First-principles data

compound & space group & theory & formation energy [eV atom⁻¹] \\
\hline
ordered Hf$_{0.5}$Ti$_{2.5}$C$_{2}$ & P3m1 & r2SCAN+SOC & -0.85 \\